Simulation summary

the third saddle point along the reaction path for Nb–O bond rupture by HCl in water-solvated NbO(OH)₂-ONbO(OH)₂ (cluster model for Nb₂O₅) (3 further explicit waters, etchant at 1 mol/L, its parts already together, a path on which the metal first binds the new group; at this point: Nb-O breaks) was studied in B3LYP-D4/C-PCM, where its interatomic distance r(Nb-O) for the bond to the departing group equals 3.019 Å and its absolute value of the imaginary frequency equals 79 1/cm.
Within ωB97X-D3(BJ), gaseous NbO2⁻ (singlet, anion of: niobium dioxide) is found to have a distance from central Nb to ligand O of 1.728 Å and an O–Nb–O angle of 108 deg.
gaseous NbOF2⁻ (singlet, anion of: difluorooxoniobium) was studied in ωB97X-D3(BJ), where its Nb–O interatomic distance equals 1.718 Å, its distance from central Nb to ligand F equals 1.933 Å, its F–Nb–F angle equals 129 deg and its angle between the Nb–F and Nb–O bonds equals 116 deg.
Within ωB97X-D3(BJ), the gas-phase protolysis NbBr5 + HCOOH → Nb(HCOO)Br4 + HBr is found to have a distance between the newly bonded Nb and O atoms in the first product of 2.16 Å, a Mayer bond order of the new Nb-O bond in the first product of 1.14, a partial atomic charge (Hirshfeld) on Nb in product 1 of 0.69 e, a newly formed H–Br bond distance in product 2 of 1.42 Å and a MBO of the newly formed H–Br bond in product 2 of 0.99.
gaseous NbOF2⁺ (singlet, cation of: difluorooxoniobium) was studied in ωB97X-D3(BJ), where its Nb–O interatomic distance equals 1.642 Å, its distance from central Nb to ligand F equals 1.811 Å, its F–Nb–F angle equals 114 deg and its angle between the Nb–F and Nb–O bonds equals 107 deg.
Within ωB97X-D3(BJ), gaseous NbOF (name: fluorooxoniobium) is found to have a Nb–O interatomic distance of 1.683 Å, a Nb–F interatomic distance of 1.902 Å and an angle between the Nb–F and Nb–O bonds of 119 deg.